Within ωB97M(2)//PBE0-D3(BJ), the gas-phase reaction Sn(vinyl)4 → SnH(vinyl)3 + C2H2 (remark: not checked against measurements) is found to have a ΔH_rxn at 298 K of 155.5 kJ/mol.
Within PBE0-D3(BJ)//ωB97X-D3(BJ), the gas-phase oxidative addition Ru(CH3)Cp(CO) + SiH2Cl2 → RuH(SiHCl2)(CH3)Cp(CO) (remark: the same calculation in ωB97M-V missed its lab check on transition metals' reaction enthalpies; the bond is only partly broken in the product) is found to have a Δ_rH(298 K) of -186.9 kJ/mol.
the gas-phase reaction Pb(NEtMe)4 → Pb(NHMe)(NEtMe)3 + C2H4 was studied in r2SCAN-D4//PBE0-D3(BJ) (remark: not checked against measurements), where its ΔH_rxn at 298 K equals 79.5 kJ/mol.
the gas-phase reaction Ru(C2H5)Cp(CO)2 + Si(OH)4 → Ru(OSi(OH)3)(C2H5)(CO)2 + CpH (second reactant: a molecular model of a silanol, in a model with no Si-H; surface modeled: silica) was studied in ωB97M-V//ωB97X-D3(BJ) (ωB97X-V for some structures) (remark: not checked against measurements; the new group bends back onto the metal, which a surface may not allow), where its Δ_rH(298 K) equals 131.3 kJ/mol, its reaction free energy ΔG at 100 °C and 1 bar equals 132.0 kJ/mol, its reaction free energy ΔG at 200 °C and 1 bar equals 132.9 kJ/mol, its reaction free energy ΔG at 300 °C and 1 bar equals 133.9 kJ/mol and its reaction free energy ΔG at 400 °C and 1 bar equals 135.0 kJ/mol.
the gas-phase reaction IrBr3 + SiH4 → IrHBr2 + SiH3Br was studied in ωB97M(2)//PBE0-D3(BJ) (remark: not checked against measurements; a ground state's spin is unsure), where its ΔH_rxn at 298 K equals -70.0 kJ/mol.
Within ωB97M-V//PBE0-D3(BJ), the gas-phase reaction MgMe2 + NH3 → MgMe(NH2) + CH4 (remark: not checked against measurements) is found to have a ΔH_rxn at 298 K of -74.4 kJ/mol, a free energy change ΔG for the reaction at 298 K, 1 bar of -73 kJ/mol, a free energy change ΔG for the reaction at 500 K, 1 bar of -73 kJ/mol and a free energy change ΔG for the reaction at 700 K, 1 bar of -72 kJ/mol.
Within CCSD(T)//ωB97X-D3(BJ), the gas-phase reaction HfCpCl3 + SiH3NHSiH3 → Hf(N(SiH3)2)Cl3 + CpH (second reactant: a molecular model of an imide bridge; surface modeled: silicon nitride) (remark: not checked against measurements) is found to have a Δ_rH(298 K) of 72.6 kJ/mol.
Within ωB97M(2)//PBE0-D3(BJ), the gas-phase reaction TiCp(NMe2)3 + H2O → Ti(NMe2)3(OH) + CpH (remark: not checked against measurements) is found to have a ΔH_rxn at 298 K of 19.3 kJ/mol.
Within r2SCAN-D4//PBE0-D3(BJ), the gas-phase reaction ZnMe(StBu) → ZnMe(SH) + Me2C=CH2 (remark: not checked against measurements) is found to have a ΔH_rxn at 298 K of 64.3 kJ/mol.
the gas-phase reaction Ni(PF3)4 → Ni(PF3)3 + PF3 was studied in CCSD(T)//PBE0-D3(BJ) (remark: the same calculation in ωB97M-V missed its lab check), where its Δ_rH(298 K) equals 159.2 kJ/mol.
the gas-phase reaction GeBr4 + NH3 → GeBr3(NH2) + HBr was studied in CCSD(T)//PBE0-D3(BJ) (remark: not checked against measurements), where its ΔH_rxn at 298 K equals 45.9 kJ/mol.
the gas-phase oxidative addition RhCl(PF3)2 + HI → RhHClI(PF3)2 was studied in PW6B95-D3(BJ)//ωB97X-D3(BJ) (remark: the same calculation in ωB97M-V missed its lab check on transition metals' reaction enthalpies), where its Δ_rH(298 K) equals -91.7 kJ/mol.
the gas-phase reaction Si(CH3)3(N(CH3)2) + cyclo[NHSiH2NHSiH2] → Si(CH3)3(cyclo[NSiH2NHSiH2]) + HN(CH3)2 (second reactant: a molecular model of a silazane ring of two Si; surface modeled: silicon nitride) was studied in PBE0-D3(BJ)//ωB97X-D3(BJ) (remark: not checked against measurements; a structure keeps a stray imaginary mode), where its Δ_rH(298 K) equals -30.4 kJ/mol.
Within PW6B95-D3(BJ)//ωB97X-D3(BJ), the homogeneous gas reaction MoO2F2 + SiF2 → MoO2(SiF3)F (bond insertion) (remark: the same calculation in ωB97M-V missed its lab check on transition metals' reaction enthalpies; a species has a lower, rearranged form) is found to have a Δ_rH(298 K) of -153.8 kJ/mol.
the gas-phase reaction Hf(NMe2)3(OMe) → HfH(NMe2)3 + HCHO was studied in ωB97M(2)//PBE0-D3(BJ) (remark: not checked against measurements), where its ΔH_rxn at 298 K equals 248.9 kJ/mol.
the gas-phase oxidative addition Ru(acac)2(CO) + H2 → RuH2(acac)2(CO) (acac: acetylacetonate) was studied in PW6B95-D3(BJ)//ωB97X-D3(BJ) (remark: the same calculation in ωB97M-V missed its lab check on transition metals' reaction enthalpies; a species has a lower, rearranged form), where its Δ_rH(298 K) equals 42.3 kJ/mol.
the gas-phase ligand-exchange reaction MoCl5 + SiH(CH3)3 → MoHCl4 + SiCl(CH3)3 was studied in PBE0-D3(BJ)//ωB97X-D3(BJ) (remark: not checked against measurements), where its Δ_rH(298 K) equals -57.3 kJ/mol.
the gas-phase ligand exchange MoH2Cp2 + Al(CH3)3 → MoH(CH3)Cp2 + AlH(CH3)2 was studied in PBE0-D3(BJ)//ωB97X-D3(BJ) (remark: not checked against measurements), where its Δ_rH(298 K) equals 85.5 kJ/mol.
Within ωB97M(2)//PBE0-D3(BJ), the gas-phase reaction TaBr4 → TaBr3 + Br (remark: not checked against measurements; a ground state's spin is unsure) is found to have a Δ_rH(298 K) of 372.5 kJ/mol.
Within CCSD(T)//PBE0-D3(BJ), the gas-phase reaction Hf(NMe2)3(OtBu) → Hf(NMe2)3(OH) + Me2C=CH2 (remark: not checked against measurements) is found to have a ΔH_rxn at 298 K of 74.7 kJ/mol.
Within r2SCAN-D4//PBE0-D3(BJ), the gas-phase reaction Ir(MeCp)(chd) + HF → IrF(chd) + MeCpH (chd: 1,3-cyclohexadiene) (remark: not checked against measurements) is found to have a ΔH_rxn at 298 K of 154.8 kJ/mol.
Within ωB97M(2)//PBE0-D3(BJ), the gas-phase reaction TiCpCl3 → TiCl3 + Cp (remark: not checked against measurements) is found to have a Δ_rH(298 K) of 332.2 kJ/mol.
Within ωB97M-V//ωB97X-D3(BJ), the gas-phase ligand exchange Ru(dmpd)2 + Al(CH3)3 → Ru(dmpd)(CH3) + Al(dmpd)(CH3)2 (dmpd: 2,4-dimethylpentadienyl) (remark: not checked against measurements) is found to have a Δ_rH(298 K) of 215.1 kJ/mol, a reaction free energy ΔG at 100 °C and 1 bar of 195.7 kJ/mol, a reaction free energy ΔG at 200 °C and 1 bar of 190.3 kJ/mol, a reaction free energy ΔG at 300 °C and 1 bar of 184.7 kJ/mol and a reaction free energy ΔG at 400 °C and 1 bar of 179.1 kJ/mol.
Within PBE0-D3(BJ)//ωB97X-D3(BJ), the gas-phase reaction Ru(C2H5)Cp(CO) + HOSiH2OSiH2OH → RuH(OSiH2OSiH2OH)(C2H5)Cp(CO) (second reactant: a molecular model of a pair of neighbouring silanols; surface modeled: silica) (remark: not checked against measurements; a species has a lower, rearranged form) is found to have a Δ_rH(298 K) of 24.8 kJ/mol.